Computed values

1. intermetallic Sc₄PdNi₂Cu (R-3m), +1% biaxial strain in the (10-10) plane: r2SCAN cell parameter along the c axis 22.46 angstrom, density 5.812 g cm⁻³, average nearest-neighbour interatomic distance 2.753 angstrom, smallest first-neighbour distance of copper 2.753 angstrom, largest Cu–ligand distance in the first coordination shell 2.783 angstrom, ε⊥ (normal to the (10-10) plane) -0.901 %
2. In₂S₂Te (I4₁md): r2SCAN atomic volume 32 Å³ per atom
3. Rh4As4SeS3 (R3): PBEsol ΔHf -0.7 eV per atom
4. intermetallic Hf₆PtAl₂ (P-62m), -1% biaxial strain in the (11-20) plane: PBEsol atomic volume 19 Å³ per atom
5. Ti₂PtN (titanium platinum nitride) (R-3m): PBEsol ΔHf -1.4 eV per atom
6. InSeS (P21/c): PET-MAD-S 1.6 (machine-learned potential) lowest zone-center optical phonon frequency (negative if imaginary) 43.88 cm⁻¹, mean κ_lat (T = 300 K) 2.171 W/mK, direction-averaged lattice contribution to the thermal conductivity at 300 K with every element isotopically pure 2.181 W/mK
7. RhAlCl₆ (rhodium aluminum chloride) (C2): r2SCAN+D3(BJ) calculated energy gap 2.2 eV
8. Hg₂SnSiAs₄ (I-4): r2SCAN length of lattice vector a 6.024 angstrom, cell parameter along the c axis 11.57 angstrom, density 6.702 g cm⁻³, average nearest-neighbour interatomic distance 2.477 angstrom, smallest first-neighbour distance of tin 2.629 angstrom, largest Sn–ligand distance in the first coordination shell 2.629 angstrom
9. NaAgIn₂S₄ (sodium silver indium sulfide) (I-4), on the lattice of NaAgGa2S4: HSE06 average nearest-neighbour interatomic distance 2.430 angstrom, average In-site bond length (4 nearest neighbors) 2.405 angstrom
10. trinickel silicide (Ni₃Si) (Fm-3m): r2SCAN ΔHf -0.4 eV per atom [measured: Ni3Si (Pm-3m): formation enthalpy -149.1 kJ/mol (298 K)]
11. BiTeS (C2/m), +3.6% uniaxial strain along [010]: PET-OMAD-S (machine-learned potential) E(ε) − E(0) 5.153 meV/atom, uniaxial stress (tension positive) 1.479 GPa
12. 3R-molybdenum(IV) selenide: LDA ΔHf -0.7 eV per atom [measured: MoSe2 (P63/mmc): formation enthalpy -234.4 kJ/mol (298 K, fluorine combustion calorimetry)]
13. NaGaGe (sodium gallium germanide) (P6₃/mmc): PBEsol (remark: without LO-TO splitting) highest Γ-point phonon frequency 285 cm⁻¹
14. CdP2 (Pna21), +2.4% biaxial strain in the (001) plane, other dimensions held: PET-OMat-S (machine-learned potential) E(ε) − E(0) 10.26 meV/atom, average in-plane stress (σxx + σyy)/2 (tensile > 0) 2.674 GPa
15. intermetallic TiIrAgCu (F-43m): r2SCAN ΔHf -0.2 eV per atom
16. intermetallic NbZnPt₂ (P4/mmm): PBEsol calculated energy gap 0.0 eV
17. intermetallic Nb₂Mo₅W (I4/mmm): PET-MAD-S 1.6 (machine-learned potential) bulk modulus 172 GPa
18. MgHg₅Se₄Te₂ (P3m1), -2% biaxial strain in the (0001) plane: LDA calculated energy gap 0.0 eV
19. CaAg2Ga (R-3m): r2SCAN+SOC average DOS within approximately ±0.2 eV of the Fermi level 0.367 states/eV per atom, average electron speed at the Fermi level 8.590 10⁵ m/s
20. RbInO₂ (rubidium indium oxide) (R3m): mTASK calculated minimum direct band gap 4.157 eV
21. intermetallic NbPt₄ (I4/m): AM05 (remark: doubtful: it includes the strain energy of another functional's geometry) ΔHf -0.5 eV per atom
22. Na₂MgSiTe₄ (I-42m): LDA+SOC CBM effective mass 0.32 mₑ
23. BaSrFe₂O₆ (barium strontium iron oxide) (Fm-3m): r2SCAN average DOS within approximately ±0.4 eV of the Fermi level 0.156 states/eV per atom, spin polarization around the Fermi energy 26.42 %, max. Γ phonon freq. (computed cell) 482.8 cm⁻¹, largest local spin magnetic moment μ_spin 3.374 μB, energy relative to the composition-weighted average of BaFeO₃ and SrFeO₃ in their Pm-3m forms 10.48 meV/atom
24. intermetallic Zr₂AgZn (P4/mmm): rev-vdW-DF2 atomic volume 19 Å³ per atom